HSE06 run on BaAgTeF (P4/nmm) finished: hole Fermi surface complexity factor (HSE06) = 2.5, smallest eigenvalue of the HSE06 hole effective mass tensor = 0.39 m0, minimum same-k energy spacing between the topmost valence band and the next near the valence band maximum in HSE06 = 0.35 eV, assured N_v*K* for holes (HSE06) = 2.5, assured hole density-of-states effective mass (HSE06) = 1.05 m0
HSE06 run on MgZnBe2Se3S (Pm) finished: hole Fermi surface complexity factor (HSE06) = 1.3, smallest eigenvalue of the HSE06 hole effective mass tensor = 0.25 m0, HSE06 hole effective mass along the heaviest direction = 1.44 m0, minimum same-k energy spacing between the topmost valence band and the next near the valence band maximum in HSE06 = 0.20 eV, assured N_v*K* for holes (HSE06) = 1.3, assured hole density-of-states effective mass (HSE06) = 0.66 m0
HSE06 run on CdBeTe2 (Cc) finished: hole Fermi surface complexity factor (HSE06) = 0.9, smallest eigenvalue of the HSE06 hole effective mass tensor = 0.35 m0, HSE06 hole effective mass along the heaviest direction = 0.89 m0, minimum same-k energy spacing between the topmost valence band and the next near the valence band maximum in HSE06 = 0.04 eV, assured N_v*K* for holes (HSE06) = 0.9, assured hole density-of-states effective mass (HSE06) = 0.47 m0
HSE06 run on ZnBeS2 (Pmn21) finished: hole Fermi surface complexity factor (HSE06) = 1.7, smallest eigenvalue of the HSE06 hole effective mass tensor = 0.32 m0, HSE06 hole effective mass along the heaviest direction = 2.42 m0, minimum same-k energy spacing between the topmost valence band and the next near the valence band maximum in HSE06 = 0.27 eV, assured N_v*K* for holes (HSE06) = 1.7, assured hole density-of-states effective mass (HSE06) = 1.03 m0
HSE06 run on TmAgSe2 (Pnma) (remark: without spin-orbit coupling) finished: hole Fermi surface complexity factor (HSE06) = 4.0, smallest eigenvalue of the HSE06 hole effective mass tensor = 0.56 m0, HSE06 hole effective mass along the heaviest direction = 1.04 m0, minimum same-k energy spacing between the topmost valence band and the next near the valence band maximum in HSE06 = 0.01 eV, assured N_v*K* for holes (HSE06) = 4.0, assured hole density-of-states effective mass (HSE06) = 1.69 m0
HSE06 run on AgAl3P2S2 (Pmc21) finished: hole Fermi surface complexity factor (HSE06) = 1.8, smallest eigenvalue of the HSE06 hole effective mass tensor = 0.41 m0, HSE06 hole effective mass along the heaviest direction = 13.49 m0, minimum same-k energy spacing between the topmost valence band and the next near the valence band maximum in HSE06 = 0.08 eV, assured N_v*K* for holes (HSE06) = 1.8, assured hole density-of-states effective mass (HSE06) = 1.50 m0
HSE06 run on ZnInGaP4H4 (Pc) finished: hole Fermi surface complexity factor (HSE06) = 1.2, smallest eigenvalue of the HSE06 hole effective mass tensor = 0.39 m0, HSE06 hole effective mass along the heaviest direction = 1.66 m0, minimum same-k energy spacing between the topmost valence band and the next near the valence band maximum in HSE06 = 0.06 eV, assured N_v*K* for holes (HSE06) = 1.2, assured hole density-of-states effective mass (HSE06) = 0.84 m0
HSE06 run on MgZn2Be3Te6 (C2) finished: hole Fermi surface complexity factor (HSE06) = 1.8, smallest eigenvalue of the HSE06 hole effective mass tensor = 0.46 m0, HSE06 hole effective mass along the heaviest direction = 0.50 m0, minimum same-k energy spacing between the topmost valence band and the next near the valence band maximum in HSE06 = 0.01 eV, assured N_v*K* for holes (HSE06) = 1.8, assured hole density-of-states effective mass (HSE06) = 0.70 m0
HSE06 run on Ga7AlSb8 (F-43m) finished: hole Fermi surface complexity factor (HSE06) = 1.9, smallest eigenvalue of the HSE06 hole effective mass tensor = 0.29 m0, HSE06 hole effective mass along the heaviest direction = 0.29 m0, minimum same-k energy spacing between the topmost valence band and the next near the valence band maximum in HSE06 = 0.00 eV, assured N_v*K* for holes (HSE06) = 1.9, assured hole density-of-states effective mass (HSE06) = 0.44 m0